DFT results

InGa7TeSe7 (P3m1), Sb substituting for Se (site 3 of 7), 1 in 21 / LDA (remark: doubtful: the moment doesn't fit the electron count, so bands are partly filled on this k-mesh) / total magnetization of the cell: 0.553 Bohr magnetons / maximum local spin moment: 0.178 Bohr magnetons
(110)-oriented orthorhombic Po2 Rb3 Se2 Ta1 surface (Fmm2, No. 42), thickness t = 12.7 Å / HSE06 / specific surface energy: 0.1 J/m^2
tetragonal Ir4 Mg3 Ta1 (P4/mmm, No. 123) / r2SCAN / a-axis lattice constant: 4.388 Å / lattice constant c: 6.229 Å
tetragonal As2 In7 P5 (I-4m2, No. 119), In-site Ge (site 2 of 4), 1-in-14 replacement / PBEsol / calculated energy of the lowest unoccupied state relative to the highest occupied state: 0.000 eV
tetragonal Nb5 Se4 (I4/m, No. 87), Nb-site Ag (7-fold site), 1-in-15 replacement / r2SCAN / substitution energy: 1.5 eV
tetragonal Fe1 Mn5 Ni4 (P4/m, No. 83), neutral Mn on the Ni site, supercell size: 30 atoms / r2SCAN+rVV10 (remark: doubtful: the cells may differ in a second way, such as a distortion that only some of them made, so their differences needn't come from the stated change) / electronic density of states near the Fermi level (within about 0.4 eV): 0.324 states/eV per atom / spin polarization around the Fermi energy: -2.55 %
monoclinic B8 C4 S3 Se1 (C2, No. 5) / HSE06 / median energy of optical transitions: 8.569 eV / enthalpy of mixing ΔH<sub>mix</sub> from the I-42d end members B<sub>2</sub>CS and B<sub>2</sub>CSe: 11.72 meV atom⁻¹
cubic Cu6 Mo1 O8 (Pm-3, No. 200), neutral Mo on the Cu site, supercell size: 30 atoms / r2SCAN+D3(BJ)-ATM (remark: doubtful: the cells may be in different spin or electronic states, so their differences needn't come from the stated change) / electronic density of states near the Fermi level (within about 0.4 eV): 0.214 states/eV per atom / spin polarization around the Fermi energy: -40.06 % / total magnetization of the cell: 8.922 Bohr magnetons
monoclinic ordered In<sub>0.875</sub>Ga<sub>0.125</sub>As (P2, No. 3) / PBEsol / calculated energy of the lowest unoccupied state relative to the highest occupied state: 0.000 eV
Hf3RuZn2 (P4/mmm), (110) surface, 6.9 Å film / r2SCAN+SOC / electronic density of states near the Fermi level (within about 0.2 eV): 0.954 states/eV per atom
cubic Sb1 Sr4 Te3 (Pm-3m, No. 221), Sb-site Bi, 1-in-4 replacement / r2SCAN / a-axis lattice constant: 6.718 Å / average distance from the dopant site to its 6 nearest neighbors: 3.409 Å / volume change per atom: 0.280 %
(001)-oriented tetragonal Hf4 N4 Nb1 surface (I4/m, No. 87), thickness t = 4.5 Å / HSE06 (remark: doubtful: it includes the strain energy of another functional's geometry) / specific surface energy: 1.8 J/m^2
monoclinic Ag3 Cu4 (Cm, No. 8) / r2SCAN / a-axis lattice constant: 10.78 Å / unit cell dimension b: 2.778 Å / lattice constant c: 6.792 Å / density: 9.787 g/cm³ / ⟨d<sub>NN</sub>⟩: 2.553 Å / interaxial angle β in the conventional cell: 105.4 °
Al6P3AsSb2 (P3m1), Ge substituting for Al (site 4 of 6), 1 in 18 / PBEsol (remark: doubtful) / substitution energy: 1.0 eV
orthorhombic Ba1 Bi2 Ca1 Hg1 (Cmc2<sub>1</sub>, No. 36) / r2SCAN (remark: without LO-TO splitting) / highest phonon wavenumber at q = 0 (without LO–TO splitting): 200 cm⁻¹
orthorhombic Ni1 P1 Y2 (Amm2, No. 38) / r2SCAN / a-axis lattice constant: 3.980 Å / unit cell dimension b: 3.905 Å / lattice constant c: 10.45 Å / density: 5.469 g/cm³ / ⟨d<sub>NN</sub>⟩: 2.679 Å / shortest nearest-neighbor distance: 2.480 Å